Mg2BeS2Te (Cmc21, #36) / PET-OMat-S (machine-learned potential) / lowest ω_opt(Γ) (< 0 if imaginary) 74.01 cm^-1
Fe12NiPd3 (Pm-3m, #221) / AM05 / average DOS within approximately ±0.4 eV of the Fermi level 1.038 states/eV per atom / spin polarisation in the vicinity of the Fermi level -65.61 % / maximum spin magnetic moment on a single atom 2.843 μ_B
Co4AgAl5 (P4/mmm) / MS-B86bl (remark: doubtful) / average DOS within approximately ±0.2 eV of the Fermi level 0.445 states/eV per atom
C22H32Te4 (P-1, #2) / PBEsol+D3(BJ) / directionally averaged hole effective mass (harmonic mean) 1.141 m_e
ordered Al0.25Ga0.75N (Pmm2, #25) / r2SCAN / theoretical density 5.429 g/cm^3 / mean NN distance 1.918 angstrom / length of lattice vector a 3.162 angstrom / unit cell dimension b 6.325 angstrom / c lattice constant 4.469 angstrom / Al-site bond length averaged over the 4 nearest neighbours 1.893 angstrom
Zn2SbPO6 (Cmcm) / PBEsol / directionally averaged hole effective mass (harmonic mean) 1.383 m_e
UPtPb (P-62m, #189) / PET-OMat-S (machine-learned potential) / bulk modulus B 96 GPa
SrCaMoO5 (P1, #1) / r2SCAN / m_e* 4.04 m_e
Al5GaP5As (P1, #1) / PET-OMAD-S+D3(BJ) (machine-learned potential) / V/N 20.2 Å^3/atom
AgCu (P4/mmm, #123), +1% uniaxial strain along [100] / HSE06 (remark: doubtful) / average electron speed at the Fermi level 15.34 10⁵ m/s
MgTlO6Cl (P312) / PBEsol (remark: without LO-TO splitting) / highest-frequency Γ mode without LO–TO splitting 670 cm^-1
C4Cl3CoO4Pb (R3) / M11 / theoretical min. direct gap 8.530 eV
HfTiO4 (Cmmm) / DD-PBE0 / theoretical energy gap 3.66 eV [measured: HfTiO4 (orthorhombic, Pbcn): optical gap = 3.42 eV (film, annealed, indirect allowed transition, XPS Hf:Ti 0.38:0.62, optical absorption)]
β-lithium orthotantalate (C2/c, #15), -3% uniaxial strain along [100], other dimensions held / r2SCAN / m_e* 1.69 m_e
SnPt3S3Se5 (Pm), +2% biaxial strain in the (001) plane / rev-vdW-DF2 / theoretical energy gap 0.00 eV
TaNbCo3Ni3 (Amm2, #38) / r2SCAN / V/N 12.0 Å^3/atom